Simulation summary

r2SCAN+rVV10 predicts that a PbZr$_{0.5}$Ti$_{0.5}$O$_{3}$(001) thin-film capacitor (polar tetragonal P4mm phase) with TiC(001) electrodes at zero bias (short circuit) (17 cation planes thick, ending in (Zr,Ti)O2, ordered alloy, rock-salt TiC strained to fit the film, abrupt single-domain model, at the interface that the polarization points toward) (remark: not checked against measurements; the electrode is strained by up to 7.7%) has a 2D density of O(film)···Ti(electrode) close contacts of 12.6 per nm², a minimum distance between O in the film and Ti in the electrode of 2.56 Å, a ⟨d⟩ of O(film)–Ti(electrode) contacts of 2.56 Å, an area density of Ti···Ti contacts spanning the film–electrode interface of 12.6 per nm², a d$_{min}$(film Ti–electrode Ti) of 3.06 Å and a ⟨d⟩ of Ti(film)–Ti(electrode) contacts of 3.06 Å.